DFT results

clean Mo(110) surface, surface Mo atom (bonded to 10 Mo, and to Si of the adsorbate; 0.1 Å below the adsorbate-free surface's top heavy atom) beside reacted Si2Cl6 (split into 2 × ClSi (on Mo) and 4 × Cl (on Mo)), surface concentration Γ = 0.89 nm⁻² by r2SCAN on r2SCAN+rVV10 geometries (remark: other products may be lower) → Bader charge of Mo (ground state) 0.04 e, Bader charge of Mo (with the core hole, counting its charge) -0.45 e